Calculated properties

According to HSE06 hybrid DFT, Al3Ag(100) [P4/nmm] (slab thickness = 12.9 Å) has a work function of 4.12 eV.